Computed values

According to the study of adsorption in HSE06 (starting from r2SCAN's structures), the (010) surface of Rh6CuIn5 (Cmmm) has an adsorption energy of H by HSE06 of -0.60 eV, an adsorption energy of CO by HSE06 of -2.101 eV and an adsorption energy of H less that of CO by HSE06 of 1.50 eV. At the the study of adsorption in HSE06 (starting from r2SCAN's structures) level, CdCu₂SiTeS₃ (010) (Cm, No. 8) (remark: at this coverage) shows an adsorption energy of H by HSE06 of 0.83 eV. At the the study of adsorption in HSE06 (starting from r2SCAN's structures) level, AlScCO (011̄2) (R3̄m, No. 166) (remark: at this coverage) shows an adsorption energy of H by HSE06 of -0.21 eV. According to the study of adsorption in HSE06 (starting from r2SCAN's structures), ordered AlAs₀.₅P₀.₅ (112) (P4̄m2, No. 115) (remark: at this coverage) has an adsorption energy of H by HSE06 of 0.72 eV. At the the study of adsorption in HSE06 (starting from r2SCAN's structures) level, the (010) surface of AgCu2PS4 (Pmn21) (remark: at this coverage) shows an adsorption energy of H by HSE06 of 1.10 eV. According to the study of adsorption in HSE06 (starting from r2SCAN+rVV10's structures), a (101̄1)-oriented surface of calcium zinc phosphide CaZn₂P₂ (P3̄m1, No. 164) (slab: large) (remark: at this coverage) has an adsorption energy of H by HSE06 of 1.45 eV. At the the study of adsorption in HSE06 (starting from r2SCAN's structures) level, intermetallic Ti₂PdCu₂ (110) (P4/nmm, No. 129) shows an adsorption energy of H by HSE06 of -0.97 eV, an adsorption energy of CO by HSE06 of -3.191 eV and an adsorption energy of H less that of CO by HSE06 of 2.22 eV. According to the study of adsorption in HSE06 (starting from r2SCAN's structures), a (110)-oriented surface of magnesium zinc oxide Mg₂ZnO₃ (Cmc2₁, No. 36) (slab: large) (remark: at this coverage) has an adsorption energy of H by HSE06 of 0.852 eV. According to the study of adsorption in HSE06 (starting from r2SCAN's structures), the (100) surface of HfTi2N (Cmmm) has an adsorption energy of H by HSE06 of -1.28 eV, an adsorption energy of N by HSE06 of -2.90 eV and an adsorption energy of H less that of N by HSE06 of 1.623 eV. According to the study of adsorption in HSE06 (starting from r2SCAN's structures), a (114)-oriented surface of iridium zinc silicide Ir₄Zn₃Si (I4/mmm, No. 139) has an adsorption energy of H by HSE06 of -0.81 eV, an adsorption energy of CO by HSE06 of -2.514 eV and an adsorption energy of H less that of CO by HSE06 of 1.71 eV. At the the study of adsorption in HSE06 (starting from r2SCAN's structures) level, the (01-12) surface of Sc2In4O9 (P-3c1) shows an adsorption energy of H by HSE06 of 0.02 eV. According to the study of adsorption in HSE06 (starting from r2SCAN's structures), a (111)-oriented surface of hafnium aluminum carbide Hf₃Al₃C (Fd3̄m, No. 227) has an adsorption energy of H by HSE06 of -1.52 eV. At the the study of adsorption in HSE06 (starting from r2SCAN's structures) level, the (11-21) surface of HfRuGa (P-62m) (remark: on one of two sides that nearly tie) shows an adsorption energy of H by HSE06 of -1.098 eV. At the the study of adsorption in HSE06 (starting from r2SCAN's structures) level, intermetallic Hf₂MoIr (311) (Fm3̄m, No. 225) shows an adsorption energy of H by HSE06 of -1.087 eV. At the the study of adsorption in HSE06 (starting from r2SCAN's structures) level, intermetallic LaCu₃ (010) (Cmcm, No. 63) shows an adsorption energy of H by HSE06 of -0.606 eV. At the the study of adsorption in HSE06 (starting from r2SCAN's structures) level, a (112̄4)-oriented surface of potassium mercury antimonide KHgSb (P6₃/mmc, No. 194) (remark: at this coverage) shows an adsorption energy of H by HSE06 of 0.80 eV. At the the study of adsorption in HSE06 (starting from r2SCAN's structures) level, the (301) surface of NiIr8 (I4/mmm) shows an adsorption energy of H by HSE06 of -0.71 eV, an adsorption energy of CO by HSE06 of -2.318 eV and an adsorption energy of H less that of CO by HSE06 of 1.61 eV. At the the study of adsorption in HSE06 (starting from r2SCAN's structures) level, the (100) surface of Sr2IrSi (Pnma) shows an adsorption energy of H by HSE06 of -0.68 eV, an adsorption energy of CO by HSE06 of -2.353 eV and an adsorption energy of H less that of CO by HSE06 of 1.67 eV. According to the study of adsorption in HSE06 (starting from r2SCAN's structures), a (112̄1)-oriented surface of hafnium rhodium germanide HfRhGe (P6̄2m, No. 189) (remark: on one of two sides that nearly tie) has an adsorption energy of H by HSE06 of -0.755 eV. At the the study of adsorption in HSE06 (starting from r2SCAN's structures) level, chalcopyrite copper aluminum ditelluride (110) (remark: at this coverage) shows an adsorption energy of H by HSE06 of 0.63 eV. At the the study of adsorption in HSE06 (starting from r2SCAN's structures) level, a (100)-oriented surface of titanium nitride Ti₄N (C2/m, No. 12) shows an adsorption energy of H by HSE06 of -1.506 eV. At the the study of adsorption in HSE06 (starting from r2SCAN's structures) level, a (010)-oriented surface of hafnium titanium nitride HfTi₃N (Pmn2₁, No. 31) shows an adsorption energy of H by HSE06 of -1.22 eV, an adsorption energy of N by HSE06 of -2.89 eV and an adsorption energy of H less that of N by HSE06 of 1.68 eV. At the the study of adsorption in HSE06 (starting from r2SCAN's structures) level, wolframite-type indium vanadate (010) shows an adsorption energy of H by HSE06 of -1.05 eV. At the the study of adsorption in HSE06 (starting from r2SCAN's structures) level, Zr₂BN (100) (I4₁/amd, No. 141) shows an adsorption energy of H by HSE06 of -0.88 eV.